Computed values

When YGaAl2N4 (P-42m) (+1% [001] uniaxial strain) is calculated with WC, the hole effective mass mh* harmonically averaged over directions is 1.487 mₑ.
When ZnSiN2 (R3m) is calculated with PBEsol, the hole effective mass mh* harmonically averaged over directions is 0.595 mₑ, the Hill shear modulus is 93.14 GPa, the VRH Young's modulus is 239.4 GPa, the elastic tensor component C11 is 336.2 GPa and the elastic tensor component C12 is 122.6 GPa.
When ZrSi5C4Ge2 (R3) is calculated with LDA, the hole effective mass mh* harmonically averaged over directions is 0.457 mₑ.
When rutile GeO2 (P42/mnm) (+1.6% uniaxial strain along [100]) is calculated with PBEsol, the hole effective mass mh* harmonically averaged over directions is 1.436 mₑ, the strain energy is 1.193 meV per atom and the uniaxial stress (tension positive) is 2.759 GPa.